{"compound": "splitting of surface-bound SiClN(CH3)2 into surface-bound SiN(CH3)2 and one chlorine adatom on the nickel/silicon-terminated (010) face of NiSi (b the shortest axis, c the longest)", "method": "optB88-vdW//rev-vdW-DF2", "remark": "not checked against measurements", "ΔE_rxn (species adsorbed separately) [eV]": 0.12}
{"compound": "o-HfO2", "space_group": "Pca2_1", "system": "C-for-O substitution next to a C-for-O substitution (C_O–C_O), charge +1, spin 1/2, on the O site with 4 Hf at a mean 2.18 Å and the O site with 4 Hf at a mean 2.18 Å, about C1 symmetry, nucleus: O with 3 Hf at 2.05 to 2.12 Å, 2.7 Å from the atom with the most spin", "method": "DD-PBE0 on HSE06 geometries", "remark": "the electron may be partly the host's own", "isotropic ¹⁷O HFCC [MHz]": -8.47, "electron–nuclear dipolar coupling constant T for ¹⁷O (A∥ = A_iso + 2T) [MHz]": -4.05, "oxygen-17 quadrupole coupling constant (QCC) [MHz]": 1.39, "net unpaired spin inside the atomic Voronoi polyhedron [electrons]": 0.029}
{"compound": "C-type Sc2O3", "system": "Mn-for-Sc substitution (Mn_Sc), lattice site of multiplicity 8 and Wyckoff letter a, bonded to 6 O, bond lengths averaging 2.12 Å", "method": "r2SCAN", "nearest-neighbor Mn-O distance (charge state 0) [Å]": 1.98, "Mn displacement from the ideal lattice site, charge state 0 [Å]": 0.00}
{"compound": "Br/Ge(100)-(2×1) with Br-Ge-Ge-Br dimers", "system": "etch step (*Ge)2(*GeBr)GeBr + NH3(g) → (*Ge)2(*GeBr)Ge(NH2) + HBr(g) (NH3 replacing Br), 1.28 nm² surface cell", "method": "r2SCAN+rVV10", "product Ge-N bond length (new bond) [Å]": 1.83}
{"compound": "reaction AlH(Cp)* → AlH* + (Cp)* on Al/Ru-terminated RuAl(110)", "method": "optB88-vdW//rev-vdW-DF2", "remark": "this method puts whole depositions too far uphill; an adsorbate's ring lies on the surface, and has nearly left its metal", "ΔE_rxn (species adsorbed separately) [eV]": 0.01}
{"compound": "CF2 adsorbate on fluorinated anatase TiO2(001), σ(terminal F) = 4.7 nm⁻²", "system": "coverage 0.78 per nm², reacted: split into CF (on O and Ti) and F (on Ti), 1 C-F bond opened", "method": "rev-vdW-DF2//r2SCAN+rVV10", "remark": "not checked against measurements; the real surface's reconstruction is left out; other products may be lower", "reactive chemisorption energy, gas-phase reference (negative = exothermic) [eV]": -1.89}
{"compound": "CdMg3Te4", "space_group": "P-43m", "system": "Li-for-Cd substitution (Li_Cd), alloy with ordered site occupancies", "method": "DD-RSH-CAM", "remark": "a lower state may be missing; a further charge may be stable; this method missed its lab check", "highest stable charge state [e]": 1, "minimum stable charge q_min [e]": -1}
{"compound": "loss of one I atom from adsorbed SiI2CH3 to the surface, forming SiICH3* and I*, on Si-terminated Mo5Si3(110)", "method": "r2SCAN+rVV10//rev-vdW-DF2", "remark": "the same calculation in rev-vdW-DF2 missed its lab check", "forward activation barrier from the adsorbed reactant [eV]": 0.18}